{"formula": "monoclinic HfO2", "sg": "P21/c", "case": "Ag on Hf's site, charge 0, spin 1/2, about C1 symmetry, nucleus: Hf with 7 O at 2.04 to 2.26 Å, 2.1 Å from the atom with the most spin", "xc": "r²SCAN on HSE06 geometries", "net spin on the atom (in its Voronoi cell) [electrons]": -0.008}